Calculated properties

[r2SCAN+rVV10] monoclinic C2HCl5 (P21/c): shear modulus of elasticity = 6 GPa, elastic modulus (E) = 16 GPa